First-principles data

According to LDA, YNbSe4 [P2/m] (remark: doubtful: it includes the strain energy of another functional's geometry) has a formation energy of -1.1 eV/atom.